Simulation summary

When ordered Ga0.5Al0.5N (P3m1) is calculated with rSCAN, the calculated energy band gap is 3.53 eV.